* CaCu8As4 in I4/m: DFT-HSE06 density of electronic states g(E) within roughly 0.4 eV on either side of the Fermi level 0.231 states/eV per atom
* SnSi6C2Ge5 in P1: AM05 density of electronic states g(E) within roughly 0.4 eV on either side of the Fermi level 0.103 states/eV per atom
* Ni2GaS3 in Cc, neutral Ga-on-Ni antisite (site 2 of 2), 36-atom cell: DFT-HSE06 density of electronic states g(E) within roughly 0.4 eV on either side of the Fermi level 0.420 states/eV per atom
* MnNi5 in Fmmm, Cd atom occupying a Mn lattice site (CdMn) (site 1 of 2), 1 in 8: DFT-r2SCAN (remark: doubtful) density of electronic states g(E) within roughly 0.4 eV on either side of the Fermi level 1.036 states/eV per atom, spin polarization near the Fermi level -64.60 %, net μ_spin per cell 17.07 μ_B, largest single-site spin moment (m_max) 3.704 μ_B
* BaCaCuAl in R3m, Zn substituting for Al, 1 in 7: DFT (LDA) density of electronic states g(E) within roughly 0.4 eV on either side of the Fermi level 0.852 states/eV per atom
* BaO2F in R3m, P substituting for O (4-fold site), 1 in 16: DFT-HSE06 (remark: doubtful: the cells may differ in a second way, such as a distortion that only some of them made, so their differences needn't come from the stated change) density of electronic states g(E) within roughly 0.4 eV on either side of the Fermi level 0.424 states/eV per atom
* ScZr4N4 in I4/m, In atom occupying a Sc lattice site (InSc), 1 in 4: HSE03 density of electronic states g(E) within roughly 0.4 eV on either side of the Fermi level 0.341 states/eV per atom
* Cu3HgCo4S8 in R-3m: DFT-HSE06 density of electronic states g(E) within roughly 0.4 eV on either side of the Fermi level 0.277 states/eV per atom
* TiCo2NiSi2 in P2_1/m: AM05 density of electronic states g(E) within roughly 0.4 eV on either side of the Fermi level 0.679 states/eV per atom
* V7Zn in R-3m, neutral vanadium vacancy (Vac_V) (next to 7 V and 1 Zn), 32-atom cell: HSEsol density of electronic states g(E) within roughly 0.4 eV on either side of the Fermi level 0.806 states/eV per atom
* Ti2InN MAX phase, Nb atom occupying a Ti lattice site (NbTi), 1 in 16: SCAN+rVV10 density of electronic states g(E) within roughly 0.4 eV on either side of the Fermi level 0.499 states/eV per atom
* EuCoGe3 in I4mm, Sb substituting for Ge (6-fold site), 1 in 15: DFT-PBEsol density of electronic states g(E) within roughly 0.4 eV on either side of the Fermi level 1.378 states/eV per atom, spin polarization near the Fermi level 73.72 %, net μ_spin per cell 33.47 μ_B, largest single-site spin moment (m_max) 6.673 μ_B
* Pt2B in P6_3/mmc, Ta atom occupying a Pt lattice site (TaPt), 1 in 16: SOGGA11 density of electronic states g(E) within roughly 0.4 eV on either side of the Fermi level 0.494 states/eV per atom
* Sr3Rh8B6 in Fmmm: HSE12s density of electronic states g(E) within roughly 0.4 eV on either side of the Fermi level 0.213 states/eV per atom
* ScBiSe in P4/nmm: MS-PBEl density of electronic states g(E) within roughly 0.4 eV on either side of the Fermi level 0.513 states/eV per atom
* corundum-type Ti2O3, Ir atom occupying a Ti lattice site (IrTi), 1 in 16: SCAN+rVV10 density of electronic states g(E) within roughly 0.4 eV on either side of the Fermi level 0.536 states/eV per atom
* Ir3Ga2Al in P4/mmm: LDA (VWN) (remark: doubtful: the average over energy may be far from the value at the Fermi level itself, and can even change the other way) density of electronic states g(E) within roughly 0.4 eV on either side of the Fermi level 0.394 states/eV per atom
* Fe4Al3B2 in P4/mmm, Sn substituting for Al (next to 2 Al, 4 B and 8 Fe), 1 in 12: DFT (LDA) density of electronic states g(E) within roughly 0.4 eV on either side of the Fermi level 0.584 states/eV per atom
* La4CuZn in P4/mmm, neutral Cu antisite on the Zn site (CuZn), 24-atom cell: DFT-HSE06 density of electronic states g(E) within roughly 0.4 eV on either side of the Fermi level 0.924 states/eV per atom
* B2 TiRu, Cd atom occupying a Ru lattice site (CdRu), 1 in 16: DFT-r2SCAN density of electronic states g(E) within roughly 0.4 eV on either side of the Fermi level 0.334 states/eV per atom
* Ca2PtCuAl4 in Pm: DFT-HSE06 density of electronic states g(E) within roughly 0.4 eV on either side of the Fermi level 0.317 states/eV per atom
* Sr3Ag8In3 in C2/m, neutral Sr vacancy (VSr) (17-fold site), 28-atom cell: r2SCAN+D3(BJ)-ATM density of electronic states g(E) within roughly 0.4 eV on either side of the Fermi level 0.410 states/eV per atom
* Cu6InGa in P-6m2, neutral Cu vacancy (VCu) (site 2 of 2), 24-atom cell: r2SCAN+SOC density of electronic states g(E) within roughly 0.4 eV on either side of the Fermi level 0.313 states/eV per atom
* MoCoPt14 in P4/mmm, neutral Pt vacancy (VPt) (site 5 of 5), 32-atom cell: DFT-r2SCAN density of electronic states g(E) within roughly 0.4 eV on either side of the Fermi level 0.999 states/eV per atom, spin polarization near the Fermi level -1.61 %, net μ_spin per cell 6.54 μ_B, largest single-site spin moment (m_max) 2.365 μ_B